Task: estimate the r²SCAN shifted to the HSE06 gap result for Bi4V2O11 in No. 14.
Answer: onset of direct absorption at 1 per μm 3.62 eV, calculated onset above band gap 0.07 eV, onset of direct absorption at 10 per μm 3.77 eV, direct absorption at 589 nm 0.00 per μm and efficiency of an ideal solar cell 0.5 μm thick by direct absorption 0.8 %

Q: What does r²SCAN+rVV10 shifted to the HSE06 gap give for C20H24N4O6 in No. 2?
A: The onset of direct absorption at 1 per μm is 4.63 eV, the calculated onset above band gap is 0.27 eV, the onset of direct absorption at 10 per μm is 4.87 eV, the direct absorption at 589 nm is 0.00 per μm and the efficiency of an ideal solar cell 0.5 μm thick by direct absorption is 0.0 %.

Task: estimate the r²SCAN shifted to the HSE06 gap result for Nd6CdSi2S14 in No. 143 (remark: 4f levels left out).
Answer: onset of direct absorption at 1 per μm 3.26 eV, calculated onset above band gap 0.56 eV, onset of direct absorption at 10 per μm 3.61 eV, direct absorption at 589 nm 0.00 per μm and efficiency of an ideal solar cell 0.5 μm thick by direct absorption 4.2 %

Q: What does r²SCAN+rVV10 shifted to the HSE06 gap give for C11H8N2OPbS in No. 2?
A: The onset of direct absorption at 1 per μm is 3.13 eV, the calculated onset above band gap is 0.04 eV, the onset of direct absorption at 10 per μm is 3.38 eV, the direct absorption at 589 nm is 0.00 per μm and the efficiency of an ideal solar cell 0.5 μm thick by direct absorption is 3.1 %.

Q: What does r²SCAN+U shifted to the HSE06 gap give for Mg14ZnFeO16 in No. 123?
A: The onset of direct absorption at 1 per μm is 4.98 eV, the calculated onset above band gap is 1.40 eV, the onset of direct absorption at 10 per μm is 5.64 eV, the direct absorption at 589 nm is 0.00 per μm and the efficiency of an ideal solar cell 0.5 μm thick by direct absorption is 0.0 %.

Q: What does r²SCAN+rVV10 shifted to the HSE06 gap give for Cs2BaI2Cl2 in No. 139?
A: The onset of direct absorption at 1 per μm is 5.03 eV, the calculated onset above band gap is 0.04 eV, the onset of direct absorption at 10 per μm is 5.57 eV, the direct absorption at 589 nm is 0.00 per μm and the efficiency of an ideal solar cell 0.5 μm thick by direct absorption is 0.0 %.

Task: estimate the r²SCAN+rVV10 shifted to the HSE06 gap result for C10H10CoI in Cmcm.
Answer: onset of direct absorption at 1 per μm 2.87 eV, calculated onset above band gap 0.05 eV, onset of direct absorption at 10 per μm 4.98 eV, direct absorption at 589 nm 0.00 per μm and efficiency of an ideal solar cell 0.5 μm thick by direct absorption 5.3 %

Task: estimate the r²SCAN+rVV10 shifted to the HSE06 gap result for C12H16K2N12O16Zn in No. 12.
Answer: onset of direct absorption at 1 per μm 6.36 eV, calculated onset above band gap 0.19 eV, onset of direct absorption at 10 per μm 6.49 eV, direct absorption at 589 nm 0.00 per μm and efficiency of an ideal solar cell 0.5 μm thick by direct absorption 0.0 %

Q: What does r²SCAN+U shifted to the HSE06 gap give for YBiFe2O6 in No. 146?
A: The onset of direct absorption at 1 per μm is 3.27 eV, the calculated onset above band gap is 0.18 eV, the onset of direct absorption at 10 per μm is 3.52 eV, the direct absorption at 589 nm is 0.00 per μm and the efficiency of an ideal solar cell 0.5 μm thick by direct absorption is 2.2 %.

Task: estimate the r²SCAN shifted to the HSE06 gap + spin-orbit coupling result for Cs3Pb2MgBr9 in P-3m1.
Answer: onset of direct absorption at 1 per μm 2.91 eV, calculated onset above band gap 0.23 eV, onset of direct absorption at 10 per μm 3.06 eV, direct absorption at 589 nm 0.00 per μm and efficiency of an ideal solar cell 0.5 μm thick by direct absorption 5.2 %

Task: estimate the r²SCAN shifted to the HSE06 gap result for Ba2LaNpO6 in P21/c.
Answer: onset of direct absorption at 1 per μm 4.17 eV, calculated onset above band gap 1.02 eV, onset of direct absorption at 10 per μm 5.63 eV, direct absorption at 589 nm 0.00 per μm and efficiency of an ideal solar cell 0.5 μm thick by direct absorption 0.4 %

Task: estimate the r²SCAN+rVV10 shifted to the HSE06 gap result for C12H9ClN2O4 in No. 2.
Answer: onset of direct absorption at 1 per μm 3.53 eV, calculated onset above band gap 0.07 eV, onset of direct absorption at 10 per μm 3.68 eV, direct absorption at 589 nm 0.00 per μm and efficiency of an ideal solar cell 0.5 μm thick by direct absorption 1.1 %